According to r2SCAN+U, AlFeMgO4 in P4_122 has an average iron spin moment with its induced spin polarisation included of 5 μB.